First-principles data

(111) facet of SrF<sub>2</sub>, reaction SrI* + F* + HI(g) → SrI2* + HF(g) at a top Sr atom (originally bonded to 7 F), 1.29 nm² surface cell by r²SCAN+rVV10 (remark: not checked against measurements; a state may be metastable) -> reaction energy of the ligand's uptake -0.04 eV
ZnF<sub>2</sub>(110) with one added ZnF<sub>2</sub> unit, reaction ZnBr* + F* + SiBr4(g) → ZnBr2* + SiFBr3(g) at the added Zn atom (originally bonded to 5 F), 1.65 nm² surface cell by ωB97M-V//r²SCAN+rVV10 (remark: not checked against measurements) -> reaction energy of the ligand's uptake -0.99 eV
sixfold-coordinated site on the α-AlF<sub>3</sub> (01-12) surface, reaction Al* + F* + SiI4(g) → AlI* + SiFI3(g) at a top Al atom (originally bonded to 6 F), 1.92 nm² surface cell by HSE06-D3(BJ)//r²SCAN+rVV10 (remark: not checked against measurements) -> reaction energy of the ligand's uptake -0.06 eV
surface-fluorinated monoclinic ZrO<sub>2</sub>(-111) (F coverage: 18.0 atoms/nm²), reaction Zr* + F* + Hacac(g) → Zr(acac)* + HF(g) at a top Zr atom (originally bonded to 6 F; already out on the surface, 6.4 Å from its lattice site), with surface reconstruction, 1.33 nm² surface cell by RPBE//r²SCAN+rVV10 (remark: not checked against measurements; includes a rearrangement of the surface; the surface has many rebuilt forms, and lower ones may exist; the surface is metastable, as it has a lower form) -> reaction energy of the ligand's uptake 0.51 eV